First-principles data

cubic BaTaO$_3$ (space group Pm-3m, no. 221)
functional: r2SCAN
strain ε of the best symmetry-retaining coincidence lattice with SrTiO$_3$(001): 4.5 %
minimal coincident interface area (MCIA) with SrTiO$_3$(001) at 2% tolerance: 137 Å²
epitaxial strain on SrTiO$_3$(001) (best simple symmetry-preserving lattice match): 4.53 %
misfit strain for the best simple lattice match to SrTiO$_3$(001): 4.5 %